Calculated properties

a vacant Ga site holding 2 added H near the interface between amorphous Al2O3 and the amorphous InGa3Zn2O8 beneath it (2.2 Å from interface 1 on the amorphous InGa3Zn2O8 side) was studied in HSE06 (remark: one site in one model; a metastable level; the glass itself may hold the carrier; includes a wider rearrangement of the stack; this method missed its lab check), where its transition level above valence band of amorphous InGa3Zn2O8 (+1/0) equals 2.51 eV. a Ga vacancy with added H near the interface of amorphous HfO2 on amorphous InGa3Zn2O8 (3.0 Å into the amorphous InGa3Zn2O8 from interface 1) was studied in HISS (remark: one site in one model; a metastable level in HSE06; includes a wider rearrangement of the stack; the same calculation in HSE06 missed its lab check), where its transition level above valence band of amorphous InGa3Zn2O8 (-1/-2) equals 1.78 eV.